Computed values

Within rev-vdW-DF2, the reaction Ru(acac)2(CO)2* → Ru(acac)2(CO)* + CO* on Al/Ru-terminated RuAl(110) (acac: acetylacetonate) (remark: this method missed its lab check) is found to have a forward activation barrier from the adsorbed reactant of 0.45 eV and a saddle-point energy with respect to the gaseous reactant of -2.66 eV.

the reaction Rh(CH2CHCHCH2)(Cp)* → Rh(CH2CHCCH2)(Cp)* + H* on Rh(111) precovered with 10.2 O per nm² (slab area 1.57 × 10⁻¹⁴ cm² per cell) was studied in rev-vdW-DF2 (remark: this method missed its lab check on clean surfaces' barriers; an adsorbate's ring lies on the surface, and has nearly left its metal), where its forward activation barrier from the adsorbed reactant equals 1.20 eV.